First-principles data

hexagonal FePt₅ (P6̄2m, hexagonal), (101̄0)-oriented surface, 12.4 Å film
functional: DFT (r2SCAN)
DOS near EF (about ±0.2 eV): 0.874 states/eV per atom
spin polarization near EF: -32.48 %
maximum local spin moment: 3.583 μ_B

orthorhombic Au₈Ag₃Al₂ (Cmmm, orthorhombic), (010)-oriented surface, 7.5 Å film
functional: hybrid DFT (HSE06)
DOS near EF (about ±0.2 eV): 0.205 states/eV per atom

MoAs (P-6m2), (11-20) surface, 6.6 Å film
functional: rMS-RPBEl
DOS near EF (about ±0.2 eV): 0.844 states/eV per atom

monoclinic AgNiO₂ (C2/m, monoclinic)
functional: DFT (r2SCAN)
remark: doubtful: a missing or small moment may come from starting with too little spin, or none
DOS near EF (about ±0.2 eV): 0.224 states/eV per atom

Fe3Ir (Pmmn), (100) surface, 6.0 Å film
functional: MS-PBEl
remark: doubtful
DOS near EF (about ±0.2 eV): 1.332 states/eV per atom

CaLaCo4As4 (P4/mmm)
functional: DFT (LDA)
DOS near EF (about ±0.2 eV): 0.603 states/eV per atom
spin polarization near EF: 7.44 %
maximum local spin moment: 0.680 μ_B

Nb2IrSi2 (P4/mbm), (100) surface, 6.1 Å film
functional: hybrid DFT (HSE06)
DOS near EF (about ±0.2 eV): 0.379 states/eV per atom

cubic TiPdNiAl (F4̄3m, cubic), (110)-oriented surface, 8.5 Å film
functional: DFT (PBEsol)
DOS near EF (about ±0.2 eV): 0.761 states/eV per atom